[G0W0@ωB97X-D3(BJ)//ωB97X-D3(BJ)] gaseous TiF4, name: titanium tetrafluoride (remark: not checked against measurements): ionization energy of occupied level 1, counted from the highest, degenerate levels grouped = 15.6 eV, ionization energy of occupied level 2, counted from the highest, degenerate levels grouped = 16.1 eV, ionization energy of occupied level 3, counted from the highest, degenerate levels grouped = 16.8 eV, ionization energy of occupied level 4, counted from the highest, degenerate levels grouped = 17.1 eV, ionization energy of occupied level 5, counted from the highest, degenerate levels grouped = 36.9 eV
[G0W0@ωB97X-D3(BJ)//ωB97X-D3(BJ)] gaseous ZrCl3(Me-amd), name: trichloro(N,N'-dimethylacetamidinato)zirconium (remark: not checked against measurements): ionization energy of occupied level 1, counted from the highest, degenerate levels grouped = 9.0 eV, ionization energy of occupied level 2, counted from the highest, degenerate levels grouped = 10.9 eV, ionization energy of occupied level 3, counted from the highest, degenerate levels grouped = 11.0 eV, ionization energy of occupied level 4, counted from the highest, degenerate levels grouped = 11.3 eV, ionization energy of occupied level 5, counted from the highest, degenerate levels grouped = 11.7 eV, ionization energy of occupied level 6, counted from the highest, degenerate levels grouped = 11.9 eV
[G0W0@ωB97X-D3(BJ)//ωB97X-D3(BJ)] gaseous SnBr4, name: tin tetrabromide: ionization energy of occupied level 1, counted from the highest, degenerate levels grouped = 11.1 eV
[G0W0@ωB97X-D3(BJ)//ωB97X-D3(BJ)] gaseous MoH2Cl3, name: trichlorodihydridomolybdenum (remark: not checked against measurements): ionization energy of occupied level 1, counted from the highest, degenerate levels grouped = 9.2 eV, ionization energy of occupied level 2, counted from the highest, degenerate levels grouped = 9.9 eV, ionization energy of occupied level 3, counted from the highest, degenerate levels grouped = 10.2 eV, ionization energy of occupied level 4, counted from the highest, degenerate levels grouped = 11.9 eV, ionization energy of occupied level 5, counted from the highest, degenerate levels grouped = 12.5 eV, ionization energy of occupied level 6, counted from the highest, degenerate levels grouped = 12.8 eV